DFT results

Crystal, Case, Theory, Result
rock salt AlN with Mg on 4.17% of the cation sites and Si on 4.17% of the cation sites, "stress-free, one quasi-random Al44Mg2Si2N48 cell", r2SCAN+rVV10, CN_eff(N) 5.9; average first-shell bond length of N 2.016 Å
wurtzite Al0.67Sc0.33N with Ca on 2.08% of the cation sites and O on 2.08% of the anion sites, "stress-free, one quasi-random Al31Sc16CaN47O cell", r2SCAN+rVV10, CN_eff(N) 3.8; average first-shell bond length of N 1.949 Å; CN_eff(O) 3.3; average first-shell bond length of O 1.981 Å
"N-doped m-Hf0.5Zr0.5O2 (P21/c), 3.12% of anion sites substituted, with 1.56% compensating O vacancies", "unstressed, disorder represented by a single Hf16Zr16O61N2 quasirandom cell", r2SCAN+rVV10, CN_eff(N) 3.8; average first-shell bond length of N 2.132 Å
La-doped rocksalt Ga0.75Sc0.25N with 4.17% of the cation sites substituted, "unstressed, disorder represented by a single Ga34Sc12La2N48 quasirandom cell", r2SCAN+rVV10, CN_eff(N) 4.4; average first-shell bond length of N 2.069 Å
"(Ca, Zr) co-doped layered hexagonal GaN with 4.17% Ca and 4.17% Zr on the cation sites, layers held flat", "unstressed, disorder represented by a single Ga44Ca2Zr2N48 quasirandom cell", r2SCAN+rVV10, CN_eff(N) 3.6; average first-shell bond length of N 1.962 Å
"(Ca, Si) co-doped layered hexagonal AlN with 8.33% Ca and 8.33% Si on the cation sites, layers held flat", "lattice-matched in plane to wurtzite (0001), biaxially strained by -3%, one SQS supercell (Al40Ca4Si4N48)", r2SCAN+rVV10, CN_eff(N) 3.4; average first-shell bond length of N 1.834 Å
"(Mg, V) co-doped layered hexagonal AlN with 33.3% Mg and 16.7% V on the cation sites, layers held flat", "unstressed, disorder represented by a single Al24Mg16V8N48 quasirandom cell", r2SCAN+rVV10, CN_eff(N) 4.5; average first-shell bond length of N 1.974 Å
Be-Sn co-doped wurtzite GaN with 8.33% Be and 8.33% Sn on the cation sites, "unstressed, disorder represented by a single Ga40Be4Sn4N48 quasirandom cell", r2SCAN+rVV10, CN_eff(N) 3.9; average first-shell bond length of N 1.941 Å
zinc blende GaN co-doped with 16.7% Zn and 16.7% Ti on the cation sites, "unstressed, disorder represented by a single Ga32Zn8Ti8N48 quasirandom cell", r2SCAN+rVV10, CN_eff(N) 3.9; average first-shell bond length of N 1.952 Å
B3-type Al0.67Sc0.33N with Gd at 16.7% cation-site occupancy, "unstressed, disorder represented by a single Al24Sc16Gd8N48 quasirandom cell", r2SCAN+rVV10, CN_eff(N) 3.6; average first-shell bond length of N 2.001 Å
wurtzite Al0.75Sc0.25N with silicon substituted on 18.8% of cation sites and a compensating cation-vacancy concentration of 6.25% of cation sites, "unstressed, disorder represented by a single Al24Sc12Si9N48 quasirandom cell", r2SCAN+rVV10, CN_eff(N) 3.3; average first-shell bond length of N 1.878 Å
zinc blende AlN with Mg on 25% of the cation sites and Ta on 12.5% of the cation sites, "stress-free, one quasi-random Al30Mg12Ta6N48 cell", r2SCAN+rVV10, CN_eff(N) 3.7; average first-shell bond length of N 1.931 Å